Calculated properties

| Compound | Case | Method | Remark | Result |
|---|---|---|---|---|
| thermal ALD of MoSi2 on Si-terminated hexagonal MoSi2(10-11) from MoH2Cp2, then Si3H8 | doses: 10 Pa for 2 s then 100 Pa for 10 s, with 5 s purges | a mean-field microkinetic model on r2SCAN+rVV10//rev-vdW-DF2 (worse than guessing on published processes) | this model missed its lab check; growth from the precursor alone may be false; the model has no sink for the precursor's carbon, so any that stays limits growth; saturation is unsure, as dense layers rebuild the surface; no growth of MoSi2; that may be false, as this functional puts deposition too far uphill | net growth per cycle of molybdenum at a deposition temperature of 100 °C 0.00 atoms/nm²; net growth per cycle of silicon at a deposition temperature of 100 °C 0.00 atoms/nm² |
| thermal ALD of Mo on Mo(110) from Mo(CH2CHCHCH2)3, then CH3CH(CH3)OH | doses: 10 Pa for 2 s then 100 Pa for 10 s, with 5 s purges | a mean-field microkinetic model on optB88-vdW//rev-vdW-DF2 (worse than guessing on published processes) | this model missed its lab check; the precursor already loosens a ligand as it lands; the model has no sink for the precursor's carbon, so any that stays limits growth; no growth of Mo, with solid MoC favoured; that may be false, as this functional puts deposition too far uphill | net growth per cycle of molybdenum at a deposition temperature of 100 °C 0.00 atoms/nm² |
| thermal ALD of Mo5Si3 on Si-terminated Mo5Si3(110) from MoF5, then SiH4 | doses: 10 Pa for 2 s then 100 Pa for 10 s, with 5 s purges | a mean-field microkinetic model on RPBE//rev-vdW-DF2 (worse than guessing on published processes) | this model missed its lab check; growth from the precursor alone may be false; some by-products' volatility is assumed; saturation is unsure, as dense layers rebuild the surface; no growth of Mo5Si3; that may be false, as this functional puts deposition too far uphill; the amount may depend on the film's assumed reach | net growth per cycle of molybdenum at a deposition temperature of 300 °C 0.00 atoms/nm²; net growth per cycle of silicon at a deposition temperature of 300 °C 0.00 atoms/nm² |